When ScInAlN3 (P3m1) is calculated with LDA (remark: doubtful), the harmonic mean of the directional hole effective masses is 0.702 m_e. When Lu2ZnS4 (Fd-3m) is calculated with PBEsol+D3(BJ), the harmonic mean of the directional hole effective masses is 0.387 m_e, the G_Hill is 27.51 GPa, the Young's modulus E in the Hill approximation is 73.80 GPa, the C11 is 101.9 GPa and the C12 is 65.14 GPa. We ran vdW-DF-cx on hexagonal Ga3NSe3 (P-62m, no. 189) (at 1.5 GPa) and found that its harmonic mean of the directional hole effective masses is 1.146 m_e. When cubic strontium hafnate (Pm-3m, no. 221) is calculated with PBE (remark: doubtful), the harmonic mean of the directional hole effective masses is 1.297 m_e. When hexagonal lithium calcium phosphide LiCaP (P-62m, no. 189) (+2% biaxial strain in the (0001) plane) is calculated with rSCAN, the harmonic mean of the directional hole effective masses is 0.352 m_e. We ran PBEsol on rhombohedral ordered In1.5Al0.5O3 (R3, no. 146) (+5.4% shear strain between [1-100] and [0001]) (remark: doubtful) and found that its harmonic mean of the directional hole effective masses is 2.524 m_e. We ran PBEsol on Cd3Zn3S5Se (Cm) (+0.5% biaxial strain in the (001) plane) and found that its harmonic mean of the directional hole effective masses is 0.326 m_e, its strain energy is 0.291 meV atom⁻¹ and its avg. in-plane stress (+ = tension) is 0.522 GPa. We ran PBE on cubic tin strontium titanium oxide SnSrTi2O6 (Fm-3m, no. 225) (remark: doubtful) and found that its harmonic mean of the directional hole effective masses is 0.692 m_e. When tetragonal lanthanum lutetium aluminum oxide LaLuAl2O6 (I-42m, no. 121) (+3% biaxial strain in the (001) plane, other dimensions held) is calculated with PBEsol (remark: doubtful), the harmonic mean of the directional hole effective masses is 1.220 m_e. We ran PBE on rhombohedral gallium aluminum oxide GaAlO3 (R3c, no. 161) (-0.5% biaxial strain in the (0001) plane) and found that its harmonic mean of the directional hole effective masses is 1.467 m_e. We ran PBE on HfZr3O8 (Pmm2) (+3% biaxial strain in the (001) plane) (remark: doubtful) and found that its harmonic mean of the directional hole effective masses is 1.413 m_e and its strain energy is 32.97 meV atom⁻¹. When a freestanding sheet of hafnium zirconium sulfide Hf2ZrS6 (+2% biaxial strain in its plane) is calculated with SCAN, the harmonic mean of the directional hole effective masses is 0.273 m_e. We ran optB86b-vdW on orthorhombic AlBN2 (Pmm2, no. 25) and found that its harmonic mean of the directional hole effective masses is 1.681 m_e. When orthorhombic potassium tetrafluoroaluminate (Cmmm, no. 65) is calculated with MS2 (remark: doubtful), the harmonic mean of the directional hole effective masses is 2.707 m_e. When orthorhombic antimony sulfobromide (Pnma, no. 62) (+2.4% biaxial strain in the (100) plane) is calculated with LDA (remark: doubtful), the harmonic mean of the directional hole effective masses is 0.776 m_e. We ran PBEsol on tetragonal ordered In0.5Sc0.25Al0.25N (I-4, no. 82) (on the lattice of In2GaAlN4) (remark: doubtful) and found that its harmonic mean of the directional hole effective masses is 1.894 m_e. We ran r2SCAN+D4 on a freestanding sheet of ordered AlSe0.5S0.5 (+1.5% biaxial strain in its plane) (remark: doubtful) and found that its harmonic mean of the directional hole effective masses is 2.561 m_e. When rhombohedral MgTeO (R3, no. 146) is calculated with RPBE, the harmonic mean of the directional hole effective masses is 0.603 m_e. When monoclinic InGa5P3As3 (Cm, no. 8) (-0.75% biaxial strain in the (001) plane) is calculated with r2SCAN, the harmonic mean of the directional hole effective masses is 0.205 m_e, the strain energy is 1.184 meV atom⁻¹ and the avg. in-plane stress (+ = tension) is -1.123 GPa. We ran PBEsol on BaPbTi2O6 (Amm2) (remark: doubtful) and found that its harmonic mean of the directional hole effective masses is 0.919 m_e. When gamma-CuBr (F-43m) is calculated with PBEsol+D3(BJ), the harmonic mean of the directional hole effective masses is 0.370 m_e. When it is measured, the hole mass is 1.4 m_e. When monoclinic ordered MgSn0.5Si0.5N2 (C2, no. 5) (+3.6% biaxial strain in the (001) plane, other dimensions held) is calculated with r2SCAN, the harmonic mean of the directional hole effective masses is 4.839 m_e, the strain energy is 34.82 meV atom⁻¹ and the avg. in-plane stress (+ = tension) is 12.12 GPa. When HgZn7SeTe7 (Pm) is calculated with r2SCAN, the harmonic mean of the directional hole effective masses is 0.270 m_e. When rhombohedral cadmium platinum hydride CdPtH6 (R-3, no. 148) (at 1.5 GPa) is calculated with LDA (remark: doubtful), the harmonic mean of the directional hole effective masses is 0.358 m_e. When tetragonal Te3MoO12 (P4, no. 75) (on the lattice of W3MoO12) is calculated with PBEsol (remark: doubtful), the harmonic mean of the directional hole effective masses is 1.729 m_e. We ran PBEsol on CaPbZr2O6 (P4/mmm) (remark: doubtful) and found that its harmonic mean of the directional hole effective masses is 1.786 m_e. When rhombohedral scandium calcium hafnium oxide Sc2CaHfO6 (R-3, no. 148) (at 3 GPa) is calculated with r2SCAN+rVV10, the harmonic mean of the directional hole effective masses is 3.191 m_e. We ran PBE on cubic ordered BaZr0.5Ti0.5O3 (Fm-3m, no. 225) (remark: doubtful) and found that its harmonic mean of the directional hole effective masses is 1.167 m_e. We ran rev-vdW-DF2 on monoclinic ruthenium tetroxide (C2/c, no. 15) (at 4 GPa) (remark: doubtful) and found that its harmonic mean of the directional hole effective masses is 1.775 m_e. When Ga3P2As (Imm2) (-1.2% uniaxial strain along [001]) is calculated with PBE, the harmonic mean of the directional hole effective masses is 0.153 m_e, the strain energy is 0.942 meV atom⁻¹ and the uniaxial tensile stress (negative in compression) is -1.029 GPa. We ran PBE on rhombohedral ZrGe2N4 (R3m, no. 160) (remark: doubtful) and found that its harmonic mean of the directional hole effective masses is 0.996 m_e. We ran PW91 on β-germanium nitride (P6_3/m, no. 176) (+2% biaxial strain in the (0001) plane) (remark: doubtful) and found that its harmonic mean of the directional hole effective masses is 3.074 m_e.